Simulation summary

We ran transition-state theory on optB88-vdW//r2SCAN+rVV10 on the reaction O-[C3H9Si]* + HfCp(OMe)3 → O-Hf(C5H5)(OMe)2* + [C3H9Si]OMe (HfCp(OMe)3 = (cyclopentadienyl)trimethoxohafnium) at a full inhibitor layer of (dimethylamino)trimethylsilane (bound by SiMe3(NMe2) + H* → SiC3H9* + C2H7N; 2.8 per nm²) on a-SiO₂ (4.1 OH/nm²) (10 Pa gas pressure, 1.45 nm² cell) (remark: not checked against measurements; one patch of a glass that a learned potential made; the slab has a lower form; with estimated vibrations) and found that its log10 of the rate constant of the reaction from the adsorbed state in s⁻¹ (250 °C) is -8.5. When the reaction [C2H3O2]* + MoO2(acac)2 → acac* + [C2H3O2]MoO2(acac) (MoO2(acac)2 = bis(acetylacetonato)dioxomolybdenum) at a full inhibitor layer of acetic acid (bound by AcOH + NH2* → C2H3O2* + NH3; 4.3 per nm²), less one molecule per cell, on amorphous Si₃N₄ surface with 4.3 NH₂ nm⁻² and 4.3 NH nm⁻² (10 Pa gas pressure, 1.16 nm² cell) is calculated with transition-state theory on rev-vdW-DF2//r2SCAN+rVV10 (remark: not checked against measurements; a higher saddle may lie on the way; a structure isn't fully relaxed; crowded by its periodic images; from a constrained structure, not a true saddle; its edge-sharing tetrahedra may be unusually reactive; one patch of a glass that a learned potential made; the slab has a lower form; with estimated vibrations), the log10 of the rate constant of the reaction from the adsorbed state in s⁻¹ (250 °C) is -21.0.